Crystal, Space group, Theory, Remark, Strongest Raman line between 120 and 400 cm⁻¹ [cm⁻¹]
LaSmTa2O8, P21, DFT (r2SCAN), with a line 94% as strong at 367 cm⁻¹, 258